Simulation summary

Q: What does DD-r2SCANH give for Ag2LiGaF6 (space group Fm-3m) (on the lattice of K2LiGaF6)?
A: The calculated smallest direct gap is 7.215 eV.

Task: estimate the HSEsol result for Mg2Al2S2Se3 (space group P-3m1).
Answer: calculated smallest direct gap 2.375 eV

Q: What does HSE06 give for BaCaAg2As2 (space group No. 164) (-1% biaxial strain in the (11-20) plane)?
A: The calculated smallest direct gap is 0.529 eV, the strain-induced change in total energy is 1.645 meV/atom and the mean biaxial stress (tension positive) is -1.075 GPa.

Q: What does HSE06 give for Li2BaGeSe2S2 (space group No. 42) (on the lattice of Li2PbGeSe2S2)?
A: The calculated smallest direct gap is 2.679 eV.

Q: What does sX-LDA give for CsGeAs (space group P3m1)?
A: The calculated smallest direct gap is 0.540 eV.

Task: estimate the r2SCAN+D3(BJ)-ATM result for K2TlInO4 (space group No. 10).
Answer: calculated smallest direct gap 1.938 eV

Q: What does HSE06 give for In4AlAs5 (space group No. 160)?
A: The calculated smallest direct gap is 0.710 eV and the directionally averaged hole effective mass (harmonic mean) is 0.110 m0.

Q: What does PBEsol give for CaO2 (space group No. 63)?
A: The calculated smallest direct gap is 2.863 eV.

Q: What does optB88-vdW give for CdZn3S3Te (space group No. 156) (+0.75% uniaxial strain along [1-100]) (remark: doubtful: the gap is so narrow that the bands may be crossed or inverted)?
A: The calculated smallest direct gap is 0.112 eV.

Q: What does LAK give for H4SnP2F2 (space group No. 12)?
A: The calculated smallest direct gap is 2.164 eV.

Task: estimate the HSE06 result for Cd2Zn5S5Te2 (space group R3m).
Answer: calculated smallest direct gap 1.028 eV and directionally averaged hole effective mass (harmonic mean) 0.332 m0

Task: estimate the B1WC result for Mg2HgZnTe4 (space group No. 25) (on the lattice of Cd2HgZnTe4).
Answer: calculated smallest direct gap 1.849 eV

Q: What does rSCAN give for Cs2NaRhCl6 (space group No. 225)?
A: The calculated smallest direct gap is 1.653 eV.

Task: estimate the HSE06 result for ZnHg2SSe2 (space group No. 36).
Answer: calculated smallest direct gap 0.824 eV

Task: estimate the HSE06 result for AlRhF6 (space group No. 148) (-3% uniaxial strain along [1-100]).
Answer: calculated smallest direct gap 4.400 eV

Q: What does r2SCAN0 give for Ir2SbAsSe2 (space group No. 4) (-0.75% uniaxial strain along [001])?
A: The calculated smallest direct gap is 2.958 eV.